LaTeBr in Pnma, #62; HSE06; calculated band-gap energy 1.4 eV
LuAgTe$_{2}$ in P3m1, #156; r2SCAN; cell volume per atom 31 Å3/atom
Li4Al4Si4H in R3m; r2SCAN; cell volume per atom 16 Å3/atom
InSe:Mg ([Mg] = 10^17.45 cm⁻³, growth temperature 650 °C, anion share 1); our DFT code (r2SCAN); decimal logarithm of the hole number density per cubic centimetre 17.30; acceptor level measured from the valence-band edge 0.0612 eV; log10 of the solubility limit in cm⁻³ 15.28; thermodynamic supersaturation 0.408 eV
Sb in Cu at 250 °C and +1 GPa; VASP (PBE) (remark: positive pressure is hydrostatic tension); ΔV$_{rel}$(solute) 12.3 Å3; jump attempt frequency 3.14 THz; Arrhenius activation energy of the solute diffusivity 1.34 eV; log₁₀ D$_{solute}$ (cm²/s) -14.98
pyrochlore lead metastannate; r2SCAN; formation energy from the elements -1.5 eV per atom
MgNiGa$_{2}$ in Cmcm, #63; r2SCAN; formation energy from the elements -0.3 eV per atom
(100) YThN$_{2}$ surface in I4$_{1}$/amd, #141; r2SCAN; vacuum work function 2.2 eV
polycrystal of Al + 0.15% Y with 200 nm grains separated by Σ5(310) boundaries; VASP (PBEsol) with Borisov's relation; E$_{a}$ of the host metal in the covered GB 1.30 eV; seg. energy -1.34 eV; log10 TTF (hours) 3.61
40 µm of 4H-SiC, doped to 2e15 cm⁻³; VASP (PBE); breakdown voltage 4040 V; drift velocity of electrons at breakdown 0.889 10⁷ cm/s; ionization threshold energy of holes 3.27 eV
Li$_{4}$Be$_{2}$CO$_{2}$ in R$\bar{3}$m, #166; r2SCAN; net magnetic moment μ 0.0 μB/atom
C-face 3C-SiC(111) terminated with 1/3 CN, 1/3 H and 1/3 SiH$_{3}$ under +2.6% strain; PBEsol; reaction energy for surface grafting 0.137 eV per site
Ba$_{2}$BiInO$_{6}$ in R$\bar{3}$, #148; DD-r2SCANH with spin-orbit coupling; calculated band-gap energy 1.8 eV
inverse perovskite LiSrH3 in Pm-3m; r2SCAN; calculated smallest direct gap 3.45 eV
CsAs$_{4}$O$_{6}$Cl in P6/mmm, #191; vdW-DF3-opt2; formation energy from the elements -1.5 eV per atom
(001) ordered CuI$_{0.5}$Br$_{0.5}$ surface in P4/nmm, #129; r2SCAN+rVV10; semi-local DFT ionization potential (IP) 4.72 eV; electron affinity (semilocal DFT) 3.22 eV